Computed values

r²SCAN+SOC gives a neutral Nb interstitial in Nb10Si7 in P-31m (34-atom cell, Nb-rich) a defect formation energy of 3.12 eV.
HSE predicts that the VPt₇(100) surface in I4/mmm, no. 139 (film 9.7 angstroms in thickness) (remark: doubtful: it includes the strain energy of another functional's geometry) has a surface energy σ of 2.15 J m⁻².
BLYP gives a neutral missing Mn atom (V_Mn) in Zr₂MnZn in P4/mmm, no. 123 (periodic cell with 32 atoms) a DOS near EF (about ±0.4 eV) of 0.869 states/eV per atom.
HSE predicts that BaFeP in P4/nmm, no. 129 (remark: doubtful: it includes the strain energy of another functional's geometry) has a ΔHf of -0.35 eV/atom.
TM gives the (001) surface of BaPtGa in P213 (6.8 Å film) an electron work function of 2.83 eV.
r²SCAN+SOC gives Co2HfSi2 in I4/mmm a DOS near EF (about ±0.4 eV) of 0.474 states/eV per atom.
r²SCAN predicts that the (110) surface of ScAuZnIn in F-43m (9.4 Å film) has a mean nearest-neighbour (NN) spacing of 2.816 angstrom, a height difference between the highest and lowest nuclei in the film of 7.886 angstrom and a min. internuclear distance of 2.785 angstrom.
BEEF-vdW predicts that vanadium-site Mn (Mn_V) (14-fold site) in V₈W in I4/mmm, no. 139 (1-in-24 replacement) has a DOS near EF (about ±0.4 eV) of 1.388 states/eV per atom.
HSE predicts that Ca₃Mg₄ in P6₃/m, no. 176 has a DOS near EF (about ±0.4 eV) of 0.623 states/eV per atom.
r²SCAN predicts that a neutral Li-on-Y antisite defect (Li_Y) in Li₂LaYTe₄ in P2/m, no. 10 (periodic cell with 32 atoms) (remark: doubtful: the moment doesn't fit the electron count, so bands are partly filled on this k-mesh) has a net magnetic moment of the simulation cell (spin only) of 0.987 μB and a max. atomic spin moment ms of 0.116 μB.
r²SCAN gives Cs₂HgClBr₃ in Immm, no. 71 a hole effective mass mh* harmonically averaged over directions of 0.679 m_0.
GGA-PBEsol predicts that O-site Cl (Cl_O) (site 6 of 6) in CaLaFeSnO₆ in Pc, no. 7 (1-in-24 replacement) (remark: not the ground state) has a calculated largest eigenvalue gap in the neighborhood of the Fermi level of 0.432 eV and a calculated HOMO-LUMO energy gap ΔEHL of 0.000 eV.
DFT-LDA predicts that the Ta₂Nb₅(0001) surface in R3̄m, no. 166 (film 19.9 angstroms in thickness) has an electron work function of 4.20 eV.
MACE-MPA-0 (machine-learned potential) gives the SrCuNiF₆(100) surface in C2, no. 5 (film 8.1 angstroms in thickness) a surface energy σ of 0.48 J m⁻².
HISS predicts that Y21Se12Cl2 in P-3 (far pair) has a DOS near EF (about ±0.4 eV) of 0.553 states/eV per atom.
GGA-PBEsol predicts that the RbCrF₆(112̄0) surface in R3̄, no. 148 (film 7.5 angstroms in thickness) has a max. atomic spin moment ms of 0.817 μB.
HSE gives Nb5Ru6Pt in Immm (remark: doubtful: it includes the strain energy of another functional's geometry) a ΔHf of -0.43 eV/atom.
r²SCAN+SOC gives the RuB(010) surface in Immm, no. 71 (film 4.9 angstroms in thickness) an electron work function of 5.54 eV.
GGA-PBEsol predicts that a neutral missing Ga atom (V_Ga) in Sr₆RhGa₂ in P31m, no. 157 (vs. pure elements, 27 atoms/cell) has a defect formation energy of 1.06 eV.
WC gives SrMgAgZn in R3m a DOS near EF (about ±0.2 eV) of 0.515 states/eV per atom and an avg. Fermi velocity vF of 6.607 10⁵ m/s.
GGA-PBEsol predicts that the Fe₂Zr₃Si₄(010) surface in C2/m, no. 12 (film 7.8 angstroms in thickness) has a surface energy σ of 2.36 J m⁻².
GGA-PBEsol gives the GaAl₃AsSb₃(112̄0) surface in P3m1, no. 156 (film 10.7 angstroms in thickness) an E_vac − E_VBM of 5.00 eV.
HSE predicts that In2Al3PAs4 in Cm has a V/N of 24.4 Å3/atom.
r²SCAN gives FeGa2Se4 in I-42m a magnetic moment per atom of 0.57 μB/atom.